{"formula": "CrCaF₆", "sg": "R-3", "xc": "r2SCAN+U fit to orders, Monte Carlo", "Curie point from a fit to magnetic orderings [K]": 2.0}
{"formula": "Magnéli phase V₄O₇", "case": "transition: Curie", "xc": "r2SCAN+U fit to orders, Monte Carlo", "Curie point from a fit to magnetic orderings [K]": 164}